Simulation summary

Al2PSb (P4/mmm)
functional: GGA-PBEsol
bulk modulus B: 82 GPa